With r2SCAN+rVV10, we obtain for the originally bare (010) face of alpha-MoO3 with 1.5 oxygen atoms removed per square nanometer and 2 F put in place of each (1.29 nm² surface cell) (remark: the slab may be too thin) a Bader charge state (average net charge) of newly added F attached to 1 Mo of -0.60 e and a mean length of the F-Mo bonds formed by added F with Mo coordination number 1 of 1.865 Å.
Calculations on an In atom (neighbours O at 2.04, 2.09, 2.20, 2.21 and 2.27 Å; nearest metal Ga at 3.01 Å; 4.7 Å from the defect) at interstitial H (charge 0; as H on metal; nearest metals Zn at 1.7 Å, Ga at 2.5 Å, In at 2.8 Å, Ga at 2.9 Å and In at 2.9 Å) in amorphous oxide with a metal composition of In:Ga:Zn = 3:2:1 with HSE06 on r2SCAN geometries (remark: a learned potential made the glass; this method's Ga and In couplings were 30 to 70% too small in two measured radicals; the isotropic part lacks core polarization; this form is never the stable one in HSE06) yield an isotropic hyperfine constant A_iso of ¹¹⁵In of 25.7 MHz, a ¹¹⁵In hyperfine interaction along the principal axis of weakest coupling of 23.6 MHz, a principal value of A(¹¹⁵In) with the second-largest magnitude of 23.7 MHz and a ¹¹⁵In A-tensor principal value (largest by absolute value) of 29.8 MHz.
Calculations on an ordered monolayer of the carboxylic acid C13H10O2 (R-COOH → RCOO* + ½ H2, R = biphenyl-4-yl) on clean (100) facet of TiN (1-molecule cell, 3.74 molecules/nm²) with r2SCAN+rVV10 on rev-vdW-DF2 geometries (remark: this kind of calculation missed its lab check; such changes were mostly too negative) yield a ΔΦ of -0.04 eV.
With ωB97M-V//ωB97X-D3(BJ), we obtain for the gas-phase ion-pair formation e⁻ + NiCl2 → NiCl⁺ + Cl⁻ + e⁻ (remark: not checked against measurements) a minimum energy thermochemically required for the reaction at 0 K of 9.37 eV.
Calculations on the intermediate in the aqueous cleavage of the Si-Si bond of Si(SiH3)3-SiH3 (a cluster model of silicon) by HF (3 further explicit waters, etchant at 1 mol/L, associative path; at this point: adduct) with B3LYP-D4/C-PCM yield a Si(central)–Si(leaving) bond length of 2.591 Å, a silicon–fluorine distance in the new bond of 1.790 Å and an angle between the newly formed bond and the leaving-group bond of 179 °.
Calculations on a surface Ru atom (bonded to 9 Ru, and to Si of the adsorbate; 1.2 Å below the adsorbate-free surface's top heavy atom) beside reacted SiBr4 (split into Br2Si (on O and Ru) and 2 × Br (on Ru)) on Ru(0001) with a quarter monolayer of atomic oxygen adsorbed at hcp hollows in a (2×2) arrangement (0.99 nm⁻² coverage) with r2SCAN ΔSCF on r2SCAN+rVV10 geometries (remark: its lab check passed, but had no case like this; other products may be lower) yield a Ru 3d5/2 core-level binding energy (CLBE, Fermi-level reference, aligned to one measured peak) of 279.70 eV, a Ru 3d5/2 chemical shift referenced to the substrate's own Ru 3d5/2 line of -0.29 eV, an initial-state term of ΔEB(Ru 3d5/2) relative to the substrate line of -0.34 eV and a final-state relaxation term in BE(Ru 3d5/2) − BE(substrate Ru 3d5/2) of 0.05 eV.
With PBEsol on rescaled r2SCAN geometries, we obtain for the C-O interstitial pair in Al2Cu (I4/mcm, tetragonal) (modelled in a 96-site supercell of the θ phase) (remark: not checked against measurements; only an order of magnitude, with no vibrational entropy) an equilibrium log₁₀[c_pair/(c1 c2)] in dilute solution at 100 °C (c1 and c2 for unpaired atoms, all concentrations per host atom) of 2.9 and an equilibrium log₁₀[c_pair/(c1 c2)] in dilute solution at 400 °C (c1 and c2 for unpaired atoms, all concentrations per host atom) of 2.1.
With LAK on r2SCAN geometries, we obtain for an O atom (bonded to 2 In and 2 Zn; 2.70 Å from the defect) at an O vacancy holding two H (charge 0; as two H on metals; the missing O was bonded to 1 In and 3 Zn; nearest metals Zn at 2.1 Å, Zn at 2.1 Å, Zn at 2.3 Å, In at 2.3 Å and Zn at 3.2 Å) in amorphous In-Zn oxide (In:Zn = 1:3) (remark: such values missed their lab check; a learned potential made the glass) an oxygen-17 quadrupolar coupling C_Q of 3.47 MHz.